[r²SCAN] Mg6RhAl2 in P-62m, no. 189: volume = 19.1 Å³ per atom